Crystal	Case	Method	Remark	Result
clean wz-ZnO(10-10) surface	ordered monolayer of the carboxylic acid C12H22O2 (R-COOH → RCOO* + H*, R = undec-10-enyl, H* on a surface anion), coverage 2.98 molecules nm⁻², 1 per surface cell	optB88-vdW on rev-vdW-DF2 geometries	this kind of calculation missed its lab check; such changes were mostly too negative	change in work function on coating (the step in the vacuum level, with no band bending) -0.54 eV
bare NiAl(110)	ordered monolayer of the carboxylic acid C12H25NO2 (R-COOH → RCOO* + ½ H2, R = 11-aminoundecyl), 4.33 molecules per nm², 1 per cell	rev-vdW-DF2	this kind of calculation missed its lab check; such changes were mostly too negative	change in work function on coating -2.60 eV
bare (110)-oriented copper surface	ordered monolayer of the thiol C4H10S (R-SH → RS* + ½ H2, R = butyl), coverage 4.46 molecules nm⁻², 2 per surface cell	BEEF-vdW on rev-vdW-DF2 geometries	this kind of calculation missed its lab check; without the metal adatoms that real thiolates bind; such changes were mostly too negative; a thicker slab binds a little more weakly	change in work function on coating -0.30 eV
bare CoSi2(111), ending in a Si-Co-Si trilayer	ordered monolayer of the thiol C12H26S (R-SH → RS* + ½ H2, R = dodecyl), 4.1 molecules per nm², 2 per cell	BEEF-vdW on rev-vdW-DF2 geometries	this kind of calculation missed its lab check; such changes were mostly too negative	change in work function on coating -1.62 eV